Computed values

At the perturbation theory (r2SCAN) level, RhSbSe (P2₁3, No. 198) shows a high-frequency dielectric constant ε∞ used in the AMSET calculation of 19.7.